Simulation summary

Q: What does DFT-r2SCAN give for Mg3HfO5 (P21/c)?
A: The magnetic moment is 0.00 μB/atom.

Task: estimate the DFT-PBEsol result for Ti₅B₄S₃ (P6̄m2).
Answer: magnetic moment 0.00 μB/atom

Task: estimate the DFT-r2SCAN result for LaHf4Mo2 (Immm) (remark: the magnetic order is undecided).
Answer: magnetic moment 0.14 μB/atom

Task: estimate the DFT-r2SCAN result for TaW₂N₅ (Pbca).
Answer: magnetic moment 0.00 μB/atom

Q: What does r²SCAN+U give for Li₂MgFeO₄ (C222₁) (remark: the magnetic order is undecided)?
A: The magnetic moment is 0.50 μB/atom.

Task: estimate the r²SCAN+rVV10 result for SrB₂O₃(OH)₂ (P2/c).
Answer: magnetic moment 0.00 μB/atom

Q: What does r²SCAN+U give for BaV₃(PO₄)₂F₂ (C2)?
A: The magnetic moment is 0.00 μB/atom.

Q: What does r²SCAN+U give for HfMoO4 (P21/c) (remark: the magnetic order is undecided)?
A: The magnetic moment is 0.33 μB/atom.